compound & space group & functional & total (electronic + ionic) dielectric constant \\
\hline
cubic Lu2Ru2O7 & Fd-3m & PBEsol+U & 21.6 \\
CuB4O7 & Cmcm & r2SCAN and HSE06 & 7.2 \\
Mg2ZnO3 & P-3m1 & r²SCAN & 13.5 \\
cubic Y2ZnSe4 & Fd-3m & r2SCAN and r2SCAN+rVV10 & 14.6 \\
monoclinic IrSb2 & P21/c & r²SCAN & 29.5 \\
monoclinic CuAuS4 & P2/c & r²SCAN & 19.9 \\
monoclinic Nb2TeO8 & C2/m & r²SCAN & 13.3 \\
CuScSeS & C2/m & r²SCAN & 17.0 \\
orthorhombic Ag2BiAlS4 & Pmn21 & r²SCAN & 13.1 \\
hexagonal delafossite silver iron oxide & - & r2SCAN+U and HSE06 & 13.5 \\
monoclinic BaGa4Se7 (BGSe) & Pc & r2SCAN and r2SCAN+rVV10 & 13.3 \\
cubic Ba2ZnTeO6 & Fm-3m & r²SCAN & 18.3 \\
CdGaSbS & R3m & r2SCAN and r2SCAN+rVV10 & 12.2 \\
orthorhombic K2AgAs & Cmcm & r2SCAN and r2SCAN+rVV10 & 10.3 \\
Sr2Mn2OSe2F2 & I4/mmm & r2SCAN and HSE06 & 19.0 \\
tetragonal Ta2Co2GaSb & I-42d & r²SCAN & 29.1 \\